DFT results

C on O's site with added H near the interface of amorphous Al2O3 on bixbyite In2O3(001), 6.2 Å into the bixbyite In2O3 from interface 1 by HSE (remark: one site in one model; includes a wider rearrangement of the stack; this method missed its lab check) -> E_V-referenced ε(+3/-1) of bixbyite In2O3 2.51 eV